DFT results

Al$_{3}$GaP$_{3}$As (#8) was studied in LDA, where its energy of mixing from Ga4P3As and Al4P3As in the Cm structure equals 6.150 meV/atom.